Simulation summary

We ran r²SCAN+rVV10 on the reaction Si-H + NH3 → Si-NH2 + H2 of one molecule with one Si-H bond in a-SiCN:H (21 at.% H, Si46N32C26H28) (at one 1.48 Å bond picked as typical, with the attacked Si bonded to 1 H, 1 N and 2 C, and the leaving H to 1 Si, at the transition state) (remark: the glass is a bond-switching model) and found that its QTAIM charge of the attacked Si center is 2.82 e, its Bader charge q(H) of the leaving atom is -0.40 e, its Bader charge of the nitrogen from the molecule is -1.52 e and its Bader charge on the transferred H atom is 0.27 e.
We ran r²SCAN+rVV10 on the reaction Si-O + H2 → Si-H + H-O of one molecule with one Si-O bond in vitreous SiO2 (at the saddle point for breaking one 1.62 Å bond between the attacked Si (bonded to 4 O) and the leaving O (bonded to 2 Si, bond angle 132°), selected for its low transition state) (remark: a learned potential made the glass) and found that its QTAIM charge of the attacked Si center is 3.23 e, its Bader charge q(O) of the leaving atom is -1.52 e, its Bader charge of the molecule's attacking hydrogen is -0.48 e and its Bader charge on the transferred H atom is 0.41 e.
We ran r²SCAN+rVV10 on the reaction Si-C + H2O → Si-OH + H-C of one molecule with one Si-C bond in amorphous SiOCN with 11% H (modelled as Si40O40N18C10H14) (at one 1.98 Å bond picked for a low transition state, with the attacked Si bonded to 3 O and 1 C, and the leaving C to 2 H and 2 Si at angles of 101°, 102° and 140° to the bond, before the molecule comes) (remark: the glass is a bond-switching model) and found that its QTAIM charge of the attacked Si center is 3.09 e and its Bader charge q(C) of the leaving atom is -1.33 e.
When the reaction Si-Si + HCl → Si-Cl + H-Si of one molecule with one Si-Si bond in amorphous SiC:H dielectric whose H atomic fraction is 42% (represented by Si40C44H60) (at one 2.39 Å bond picked as typical, with the attacked Si bonded to 2 C and 2 Si, and the leaving Si to 1 H, 2 C and 1 Si at angles of 98°, 116° and 116° to the bond, in the product) is calculated with r²SCAN+rVV10 (remark: the glass is a bond-switching model), the QTAIM charge of the attacked Si center is 2.09 e, the Bader charge q(Si) of the leaving atom is 2.72 e, the Bader charge of the chlorine from the molecule is -0.77 e and the Bader charge on the transferred H atom is -0.68 e.
When the reaction Si-N + NH3 → Si-NH2 + H-N of one molecule with one Si-N bond in Si52N56H16 model of Si-rich a-SiN:H with 13% hydrogen content (at one 1.78 Å bond picked for a low transition state, with the attacked Si bonded to 3 N and 1 Si, and the leaving N to 3 Si at angles of 103° and 113° to the bond, with the molecule beside it, before it reacts) is calculated with r²SCAN+rVV10 (remark: the glass is a bond-switching model), the QTAIM charge of the attacked Si center is 2.79 e, the Bader charge q(N) of the leaving atom is -2.28 e, the Bader charge of the nitrogen from the molecule is -1.36 e and the Bader charge on the transferred H atom is 0.47 e.
We ran r²SCAN+rVV10 on the reaction Si-O + HF → Si-F + H-O of one molecule with one Si-O bond in amorphous silicon oxycarbide with 9% C and no H (modelled as Si42C10O64) (at one 1.61 Å bond picked as typical, with the attacked Si bonded to 4 O, and the leaving O to 2 Si at an angle of 122° to the bond, in the product) (remark: the glass is a bond-switching model; the attacked bond doesn't fully break) and found that its QTAIM charge of the attacked Si center is 3.27 e, its Bader charge q(O) of the leaving atom is -1.50 e, its Bader charge of the fluorine from the molecule is -0.84 e and its Bader charge on the transferred H atom is 0.67 e.
We ran r²SCAN+rVV10 on the reaction Si-O + H2 → Si-H + H-O of one molecule with one Si-O bond in organosilicate glass (SiCOH) with two methyl groups to three Si (modelled as Si27C18O45H54) (at one 1.64 Å bond picked as typical, with the attacked Si bonded to 3 O and 1 C, and the leaving O to 2 Si at an angle of 134° to the bond, in the product) (remark: the glass is a bond-switching model) and found that its QTAIM charge of the attacked Si center is 3.01 e, its Bader charge q(O) of the leaving atom is -1.45 e, its Bader charge of the molecule's attacking hydrogen is -0.68 e and its Bader charge on the transferred H atom is 0.63 e.
When the reaction Si-O + H2O → Si-OH + H-O of one molecule with one Si-O bond in amorphous Y2Si2O7 (at one 1.66 Å bond picked as typical, with the attacked Si bonded to 4 O, and the leaving O to 1 Si and 2 Y at angles of 99° and 126° to the bond, before the molecule comes) is calculated with r²SCAN+rVV10 (remark: a learned potential made the glass), the QTAIM charge of the attacked Si center is 3.21 e and the Bader charge q(O) of the leaving atom is -1.55 e.
When the reaction Si-C + HCl → Si-Cl + H-C of one molecule with one Si-C bond in carbon-bridged OSG (SiCOH) with bridging CH2:O = 1:3 (model Si32C16O48H32) (at one 1.87 Å bond picked for a low transition state, with the attacked Si bonded to 2 O and 2 C, and the leaving C to 2 H and 2 Si at angles of 109°, 110° and 111° to the bond, before the molecule comes) is calculated with r²SCAN+rVV10 (remark: the glass is a bond-switching model), the QTAIM charge of the attacked Si center is 3.04 e and the Bader charge q(C) of the leaving atom is -1.44 e.
We ran r²SCAN+rVV10 on the reaction Si-O + HBr → Si-Br + H-O of one molecule with one Si-O bond in phosphosilicate glass with one P to eight Si (modelled as Si32P4O74) (at one 1.63 Å bond picked for a low transition state, with the attacked Si bonded to 4 O, and the leaving O to 2 Si at an angle of 127° to the bond, with the molecule beside it, before it reacts) (remark: the glass is a bond-switching model) and found that its QTAIM charge of the attacked Si center is 3.27 e, its Bader charge q(O) of the leaving atom is -1.63 e, its Bader charge of the bromine from the molecule is -0.18 e and its Bader charge on the transferred H atom is 0.19 e.
When the reaction Si-O + HF → Si-F + H-O of one molecule with one Si-O bond in vitreous Hf2Si2O5N2 (at one 1.59 Å bond picked as typical, with the attacked Si bonded to 2 O and 2 N, and the leaving O to 1 Si and 1 Hf at an angle of 171° to the bond, in the product) is calculated with r²SCAN+rVV10 (remark: a learned potential made the glass; other bonds change too; the attacked bond doesn't fully break), the QTAIM charge of the attacked Si center is 3.20 e, the Bader charge q(O) of the leaving atom is -1.44 e, the Bader charge of the fluorine from the molecule is -0.86 e and the Bader charge on the transferred H atom is 0.65 e.
We ran r²SCAN+rVV10 on the reaction Si-O + HCl → Si-Cl + H-O of one molecule with one Si-O bond in vitreous Si2N2O (at one 1.63 Å bond picked for a low transition state, with the attacked Si bonded to 3 O and 1 N, and the leaving O to 2 Si at an angle of 122° to the bond, before the molecule comes) (remark: a learned potential made the glass) and found that its QTAIM charge of the attacked Si center is 3.19 e and its Bader charge q(O) of the leaving atom is -1.63 e.
We ran r²SCAN+rVV10 on the reaction Si-OH + NH3 → Si-NH2 + H2O of one molecule with one Si-OH bond in amorphous SiO2 with one OH group to six Si (modelled as Si36O75H6) (at one 1.61 Å bond picked for a low transition state, with the attacked Si bonded to 4 O, and the leaving O to 1 H and 1 Si at an angle of 125° to the bond, with the molecule beside it, before it reacts) (remark: the glass is a bond-switching model; other bonds change too) and found that its QTAIM charge of the attacked Si center is 3.26 e, its Bader charge q(O) of the leaving atom is -1.49 e, its Bader charge of the nitrogen from the molecule is -1.31 e and its Bader charge on the transferred H atom is 0.45 e.
When the reaction Si-H + CH3OH → Si-OCH3 + H2 of one molecule with one Si-H bond in Si44N62H26 model of a-SiN:H with 20% hydrogen content (at one 1.49 Å bond picked for a low product, with the attacked Si bonded to 1 H and 3 N, and the leaving H to 1 Si, in the product) is calculated with r²SCAN+rVV10 (remark: the glass is a bond-switching model), the QTAIM charge of the attacked Si center is 3.11 e and the Bader charge of the oxygen from the molecule is -1.41 e.
We ran r²SCAN+rVV10 on the reaction Si-O + H2O → Si-OH + H-O of one molecule with one Si-O bond in vitreous CaMgSi2O6 (at one 1.61 Å bond picked for a low transition state, with the attacked Si bonded to 4 O, and the leaving O to 1 Si and 3 Ca at angles of 94°, 105° and 136° to the bond, in the product) (remark: a learned potential made the glass; other bonds change too; the attacked bond doesn't fully break) and found that its QTAIM charge of the attacked Si center is 3.22 e, its Bader charge q(O) of the leaving atom is -1.49 e, its Bader charge of the oxygen from the molecule is -1.49 e and its Bader charge on the transferred H atom is 0.65 e.
We ran r²SCAN+rVV10 on the reaction Si-N + CH3OH → Si-OCH3 + H-N of one molecule with one Si-N bond in hydrogenated amorphous silicon carbonitride (SiCN:H) with 39% H (modelled as Si36N22C28H54) (at one 1.76 Å bond picked as typical, with the attacked Si bonded to 4 N, and the leaving N to 1 H and 2 Si at angles of 112° and 113° to the bond, at the transition state) (remark: the glass is a bond-switching model; the highest of 2 saddles) and found that its QTAIM charge of the attacked Si center is 3.06 e, its Bader charge q(N) of the leaving atom is -1.62 e, its Bader charge of the oxygen from the molecule is -1.40 e and its Bader charge on the transferred H atom is 0.45 e.